First-principles data

Compound & Theory & Remark & Result \\
\hline
single Cu adatom on the Ta(110) surface whose outermost layer is one-quarter Ge & transition-state theory on r²SCAN+rVV10 & not checked against measurements; a lower site may have been missed; the clean slab's structure differs between functionals; the added element's arrangement is assumed & surface-diffusion hop rate per path, lowest-barrier direction, 25 °C 9400 s⁻¹; surface-diffusion hop rate per path, lowest-barrier direction, 100 °C 500000 s⁻¹; surface-diffusion hop rate per path, lowest-barrier direction, 250 °C 4.7e+07 s⁻¹; surface-diffusion hop rate per path, lowest-barrier direction, 400 °C 5.8e+08 s⁻¹ \\
Mo adatom on Ag(2 ML)/Mo(110), pseudomorphic & transition-state theory on RPBE with r²SCAN+rVV10's prefactor & not checked against measurements; a lower site may have been missed; the added element's arrangement is assumed; only a scale, as the barrier is under 3 kT & surface-diffusion hop rate per path, lowest-barrier direction, 100 °C 1.2e+11 s⁻¹; surface-diffusion hop rate per path, lowest-barrier direction, 250 °C 2.7e+11 s⁻¹; surface-diffusion hop rate per path, lowest-barrier direction, 400 °C 4.3e+11 s⁻¹ \\
single Mo adatom on the Cu(100) surface whose outermost layer is one-quarter Au & transition-state theory on r²SCAN+rVV10 & not checked against measurements; the adatom is metastable, as it's lower once it enters or rearranges the surface; the added element's arrangement is assumed & surface-diffusion hop rate per path, lowest-barrier direction, 25 °C 520000 s⁻¹; surface-diffusion hop rate per path, lowest-barrier direction, 100 °C 1.3e+07 s⁻¹; surface-diffusion hop rate per path, lowest-barrier direction, 250 °C 5.2e+08 s⁻¹; surface-diffusion hop rate per path, lowest-barrier direction, 400 °C 4e+09 s⁻¹ \\
individual Ni adatom on top of the second pseudomorphic Ni layer on Co(0001) & transition-state theory on RPBE & not checked against measurements; the added element's arrangement is assumed; only a scale, as the barrier is under 3 kT & surface-diffusion hop rate per path, lowest-barrier direction, 100 °C 1.8e+11 s⁻¹; surface-diffusion hop rate per path, lowest-barrier direction, 250 °C 3.8e+11 s⁻¹; surface-diffusion hop rate per path, lowest-barrier direction, 400 °C 5.7e+11 s⁻¹ \\
individual copper atom adsorbed on the (111) surface of rhodium under an equibiaxial compressive strain of 1.5% & transition-state theory on RPBE with PBEsol's prefactor & not checked against measurements; only a scale, as the barrier is under 3 kT & surface-diffusion hop rate per path, lowest-barrier direction, 250 °C 2.3e+11 s⁻¹; surface-diffusion hop rate per path, lowest-barrier direction, 400 °C 3.7e+11 s⁻¹ \\
Bi adatom on Ag(111) & transition-state theory on r²SCAN+rVV10 & this method missed its lab check on barriers; only a scale, as the barrier is under 3 kT & surface-diffusion hop rate per path, lowest-barrier direction, 25 °C 1.3e+11 s⁻¹; surface-diffusion hop rate per path, lowest-barrier direction, 100 °C 2e+11 s⁻¹; surface-diffusion hop rate per path, lowest-barrier direction, 250 °C 3.3e+11 s⁻¹; surface-diffusion hop rate per path, lowest-barrier direction, 400 °C 4.4e+11 s⁻¹ \\
single Cu adatom on θ-TaN(0001), with a full layer of NH in the places of the next N & transition-state theory on RPBE with rev-vdW-DF2's prefactor & the same calculation in r2SCAN+rVV10 missed its lab check on barriers; an idealized termination & surface-diffusion hop rate per path, lowest-barrier direction, 25 °C 2.6e+08 s⁻¹; surface-diffusion hop rate per path, lowest-barrier direction, 100 °C 2.1e+09 s⁻¹; surface-diffusion hop rate per path, lowest-barrier direction, 250 °C 2.3e+10 s⁻¹; surface-diffusion hop rate per path, lowest-barrier direction, 400 °C 8.6e+10 s⁻¹ \\
adsorbed Ru monomer on a pseudomorphic Cu double layer on Ir(111) & transition-state theory on RPBE with r²SCAN+rVV10's prefactor & not checked against measurements; the adatom is metastable, as it's lower once it enters or rearranges the surface; it's partly embedded in the top layer; the added element's arrangement is assumed & surface-diffusion hop rate per path, lowest-barrier direction, 25 °C 1.9e+11 s⁻¹ \\
single Mo adatom on the W(110) surface whose outermost layer is one-quarter Pd & transition-state theory on PBEsol with r²SCAN+rVV10's prefactor & not checked against measurements; the added element's arrangement is assumed & surface-diffusion hop rate per path, lowest-barrier direction, 25 °C 1.9e-10 s⁻¹; surface-diffusion hop rate per path, lowest-barrier direction, 100 °C 5.7e-06 s⁻¹; surface-diffusion hop rate per path, lowest-barrier direction, 250 °C 0.71 s⁻¹; surface-diffusion hop rate per path, lowest-barrier direction, 400 °C 470 s⁻¹ \\
single Cu adatom on bare CoSi2(111), ending in a Si-Co-Si trilayer & transition-state theory on rev-vdW-DF2 with r²SCAN+rVV10's prefactor & the same calculation in r2SCAN+rVV10 missed its lab check on barriers & surface-diffusion hop rate per path, lowest-barrier direction, 25 °C 0.0043 s⁻¹; surface-diffusion hop rate per path, lowest-barrier direction, 100 °C 5.4 s⁻¹; surface-diffusion hop rate per path, lowest-barrier direction, 250 °C 18000 s⁻¹; surface-diffusion hop rate per path, lowest-barrier direction, 400 °C 1.7e+06 s⁻¹ \\
single Au adatom on bare Ti-terminated TiN(111) & transition-state theory on RPBE with rev-vdW-DF2's prefactor & the same calculation in r2SCAN+rVV10 missed its lab check on barriers; the program warned about an electronic state; the slab's magnetism may be an artefact; only a scale, as the barrier is under 3 kT & surface-diffusion hop rate per path, lowest-barrier direction, 250 °C 9e+10 s⁻¹; surface-diffusion hop rate per path, lowest-barrier direction, 400 °C 1.6e+11 s⁻¹ \\
Pt adatom on Ti(0001) & transition-state theory on PBEsol & the same calculation in r2SCAN+rVV10 missed its lab check on barriers; the program warned about an electronic state & surface-diffusion hop rate per path, lowest-barrier direction, 25 °C 5.6e+07 s⁻¹; surface-diffusion hop rate per path, lowest-barrier direction, 100 °C 4.7e+08 s⁻¹; surface-diffusion hop rate per path, lowest-barrier direction, 250 °C 5.4e+09 s⁻¹; surface-diffusion hop rate per path, lowest-barrier direction, 400 °C 2.1e+10 s⁻¹ \\
a single Cu adatom on Ru(0001) with a quarter monolayer of S & transition-state theory on RPBE with r²SCAN+rVV10's prefactor & not checked against measurements; the added element's arrangement is assumed & surface-diffusion hop rate per path, lowest-barrier direction, 25 °C 6.7e+07 s⁻¹; surface-diffusion hop rate per path, lowest-barrier direction, 100 °C 4.8e+08 s⁻¹; surface-diffusion hop rate per path, lowest-barrier direction, 250 °C 4.6e+09 s⁻¹; surface-diffusion hop rate per path, lowest-barrier direction, 400 °C 1.6e+10 s⁻¹ \\
a single Si adatom on monolayer MoS2 & transition-state theory on rev-vdW-DF2 with r²SCAN+rVV10's prefactor & the same calculation in r2SCAN+rVV10 missed its lab check on barriers; the search for paths was incomplete; a saddle lies slightly off the traced path; assumes that the spin changes freely along the path; functionals disagree on its spin & surface-diffusion hop rate per path, lowest-barrier direction, 25 °C 4.3e+08 s⁻¹; surface-diffusion hop rate per path, lowest-barrier direction, 100 °C 2.1e+09 s⁻¹; surface-diffusion hop rate per path, lowest-barrier direction, 250 °C 1.3e+10 s⁻¹; surface-diffusion hop rate per path, lowest-barrier direction, 400 °C 3.4e+10 s⁻¹ \\
isolated Ti adatom on graphene & transition-state theory on PBEsol with r²SCAN+rVV10's prefactor & the same calculation in r2SCAN+rVV10 missed its lab check on barriers & surface-diffusion hop rate per path, lowest-barrier direction, 25 °C 300 s⁻¹; surface-diffusion hop rate per path, lowest-barrier direction, 100 °C 41000 s⁻¹; surface-diffusion hop rate per path, lowest-barrier direction, 250 °C 1.1e+07 s⁻¹; surface-diffusion hop rate per path, lowest-barrier direction, 400 °C 2.6e+08 s⁻¹ \\
a single N adatom on Ni(111) & transition-state theory on r²SCAN+rVV10 with RPBE's prefactor & this method missed its lab check on barriers & surface-diffusion hop rate per path, lowest-barrier direction, 25 °C 5700 s⁻¹; surface-diffusion hop rate per path, lowest-barrier direction, 100 °C 420000 s⁻¹; surface-diffusion hop rate per path, lowest-barrier direction, 250 °C 5.8e+07 s⁻¹; surface-diffusion hop rate per path, lowest-barrier direction, 400 °C 8.9e+08 s⁻¹ \\
a single Zn adatom on bare α-quartz SiO2(0001), closed by siloxane bridges & transition-state theory on rev-vdW-DF2 & the same calculation in r2SCAN+rVV10 missed its lab check on barriers; the prefactor is assumed, and may be tenfold off; only a scale, as the barrier is under 3 kT & surface-diffusion hop rate per path, lowest-barrier direction, 25 °C 3.5e+12 s⁻¹; surface-diffusion hop rate per path, lowest-barrier direction, 100 °C 4.9e+12 s⁻¹; surface-diffusion hop rate per path, lowest-barrier direction, 250 °C 7.8e+12 s⁻¹; surface-diffusion hop rate per path, lowest-barrier direction, 400 °C 1.1e+13 s⁻¹ \\
a single Ru adatom on V(110) & transition-state theory on RPBE with PBEsol's prefactor & the same calculation in r2SCAN+rVV10 missed its lab check on barriers; the slab's magnetism may be an artefact & surface-diffusion hop rate per path, lowest-barrier direction, 25 °C 1.3e+06 s⁻¹; surface-diffusion hop rate per path, lowest-barrier direction, 100 °C 2.1e+07 s⁻¹; surface-diffusion hop rate per path, lowest-barrier direction, 250 °C 5.4e+08 s⁻¹; surface-diffusion hop rate per path, lowest-barrier direction, 400 °C 3.2e+09 s⁻¹ \\
individual Pd adatom on the (100) face of palladium & transition-state theory on PBEsol & the same calculation in r2SCAN+rVV10 missed its lab check on barriers & surface-diffusion hop rate per path, lowest-barrier direction, 25 °C 0.025 s⁻¹; surface-diffusion hop rate per path, lowest-barrier direction, 100 °C 17 s⁻¹; surface-diffusion hop rate per path, lowest-barrier direction, 250 °C 27000 s⁻¹; surface-diffusion hop rate per path, lowest-barrier direction, 400 °C 1.7e+06 s⁻¹ \\
Mo adatom on Au(111) & transition-state theory on PBEsol with r²SCAN+rVV10's prefactor & the same calculation in r2SCAN+rVV10 missed its lab check on barriers; only a scale, as the barrier is under 3 kT & surface-diffusion hop rate per path, lowest-barrier direction, 25 °C 1.4e+11 s⁻¹; surface-diffusion hop rate per path, lowest-barrier direction, 100 °C 2.3e+11 s⁻¹; surface-diffusion hop rate per path, lowest-barrier direction, 250 °C 4.2e+11 s⁻¹; surface-diffusion hop rate per path, lowest-barrier direction, 400 °C 5.7e+11 s⁻¹ \\
isolated Al adatom on H-covered Si(111) (H bound 1:1 to the top-layer Si atoms) & transition-state theory on PBEsol with r²SCAN+rVV10's prefactor & the same calculation in r2SCAN+rVV10 missed its lab check on barriers; the adatom is only metastable, as it can react with the surface & surface-diffusion hop rate per path, lowest-barrier direction, 25 °C 1.2e+10 s⁻¹; surface-diffusion hop rate per path, lowest-barrier direction, 100 °C 3.4e+10 s⁻¹ \\